Calculations on a slab model of the (010) surface of Ag6 La5 Sr1 (t_film ≈ 8 Å, surface ∥ parent {110}_cubic, outermost Ag → Cu) with HSE06 yield a DOS near EF (about ±0.2 eV) of 0.761 states/eV per atom.
Calculations on Ba12 P1 Sr3 Te14 [Fmm2] with r2SCAN yield a lattice parameter a of 6.966 Å, a cell parameter along the b axis of 20.92 Å and a lattice parameter c of 34.84 Å.
With r2SCAN+D3(BJ)-ATM, we obtain for the Ca_{Ba} defect in laurionite-type BaHOI (substitution level 1/8) a substitutional energy of 0.42 eV.
Calculations on the Sr_{Ba} defect in Ba1 Ge2 Rh3 [P6/mmm] (substitution level 1/6) with TPSS yield a DOS near EF (about ±0.4 eV) of 0.360 states/eV per atom.
Calculations on the (11-20) F6 Li1 Sr1 Zn1 surface [P312] (t_film = 10.3 Å) with r2SCAN+D4+SOC (remark: doubtful: it includes the strain energy of another functional's geometry) yield a γ_surf of 0.54 J m-2.
Calculations on Se substituting for O in cubic CaSiO3 perovskite [Pm-3m] (1 in 24) with HSE06 yield a mean dopant–neighbour distance over the 2 closest atoms of 2.176 Å and a relative change in mean atomic volume of 6.394 %.
With r2SCAN, we obtain for the neutral V_{W} defect (next to 8 Mo) in Mo4 W3 [I4/mmm] (35-atom cell, W-rich growth conditions) an E_form of 3.22 eV.
Calculations on a neutral Ca-on-Sr antisite in SrCaMgPSb [Cc] (30-atom cell) with HSE06 yield a calculated width of the largest electronic gap close to EF of 1.522 eV and a calculated electronic gap between occupied and empty levels of 1.522 eV.